Calculated properties

formula & theory & remark & result \\
\hline
(SiO$_{2}$)$_{0.74}$(TeO$_{2}$)$_{0.26}$ glass & r²SCAN+rVV10 & a learned potential made the glass & specific heat capacity in the harmonic approximation at 100 K 0.223 J/g·K; specific heat capacity in the harmonic approximation at 150 K 0.333 J/g·K; specific heat capacity in the harmonic approximation at 200 K 0.422 J/g·K; specific heat capacity in the harmonic approximation at 250 K 0.496 J/g·K; specific heat capacity in the harmonic approximation at 300 K 0.556 J/g·K; specific heat capacity in the harmonic approximation at 400 K 0.646 J/g·K \\
(HfO$_{2}$)$_{0.6}$(Al$_{2}$O$_{3}$)$_{0.25}$(ZrO$_{2}$)$_{0.15}$ glass & r²SCAN+rVV10 & a learned potential made the glass & mass density (ρ) 7.00 g/cm³ \\